Y2IrPdC in P4/mmm by DFT-r2SCAN → electron occupation of the 2p subshell per carbon atom 3.3, occupied C 2p band center relative to the Fermi level -4.10 eV